compound  system  functional  remark  initial-state O 1s core-level shift (CLS) from the mean O binding energy in the defect-free film [eV]  initial-state O 1s core-level binding energy shift relative to the same atom in the defect-free structure [eV]
amorphous phase of In-Ga-Zn-O with 10:1:1 cation stoichiometry  O atom (bonded to 3 In; 3.03 Å from the defect) at an O vacancy (charge +2; the missing O was bonded to 3 In and 1 Zn; nearest metals Zn at 2.1 Å, In at 2.2 Å, In at 2.3 Å, In at 2.3 Å and Ga at 3.4 Å)  r²SCAN  not checked against measurements; a learned potential made the glass; without the cell's charged background, about 0.2 eV higher per unit of positive charge; with the core hole its sign may differ  0.13  0.03